At the r²SCAN+rVV10 level, a rearranged form of fluorinated α-Al2O3(1-102), with terminal F and bridging F, after adsorbing 3.3 HF per nm² (1.22 nm² cell) (remark: a rebuilt layer, which a real surface needn't reach; from a provisional projection) shows an average ICOHP per intact O–Al backbond prior to modification, for raised surface O coordinated to 1 added H of -5.21 eV and an average ICOHP(O–Al) after modification over the back bonds that remain intact for a lifted surface O bound to 1 added H of -5.54 eV.